Calculated properties

- S substituting for Ti at the metastable form of the coincidence interface of C54 TiSi2(001) with N-terminated TiN(111), substituting for Ti 2.1 Å from the interface plane, one solute atom per 1.38 nm², matched at 7:19 surface cells, rotated by 4.2°, TiN strained by -3.1% and -3.6%, with a the shortest axis and c the longest: DFT (r2SCAN) (remark: not checked against measurements; an idealized interface, with no sites tried inside the TiN; the clean interface may be only metastable; the solute relaxes over 1 Å off that site) E_seg vs. substitutional solute in bulk TiSi2 (E_seg < 0: segregation favored) -2.05 eV
- adsorbate-free Mo(110), surface Mo atom (bonded to 10 Mo, and to Mo and Cl of the adsorbate; level with the adsorbate-free surface's top heavy atom; one of 3 alike) beside the adsorbed product of the step MoCl5 → MoCl4* + Cl*, surface coverage 0.89 nm⁻²: r2SCAN ΔSCF on r2SCAN+rVV10 geometries (remark: its lab check passed, but had no case like this; the product may have lower forms) binding energy of the Mo 3d5/2 photoemission line (zero at the Fermi level, calibrated using one measured line) 227.71 eV, Mo 3d5/2 binding energy shift relative to the substrate peak -0.18 eV, initial-state contribution to the Mo 3d5/2 core-level shift relative to the substrate peak -0.19 eV, relaxation contribution to the Mo 3d5/2 chemical shift with respect to the substrate peak 0.01 eV